Computed values

When KBaTiNbO₆ (space group R3m, No. 160) is calculated with r2SCAN, the minimum principal piezoelectric strain coefficient for a field along the polar axis is 6.0 pC/N and the maximum thickness-shear electromechanical coupling coefficient k² is 88.0 %.